Computed values

initial complex formed between ReCl5 and N2H4 in the gas phase before protolytic cleavage to Re(NH2NH)Cl4 and HCl, triplet by ωB97X-V → total Hirshfeld charge of the reactant 1 fragment -0.28 e, net spin population on the first reactant fragment 1.99